cubic Y2O3 (Ia-3), Cu on Y's site, charge +1, spin 1/2, on the Y site with 6 O at a mean 2.28 Å, about C1 symmetry by PBEsol on HSE06 geometries => net spin on all the Cu atoms 0.01 electrons, net spin on all the O atoms 1.01 electrons, net spin on all the Y atoms -0.02 electrons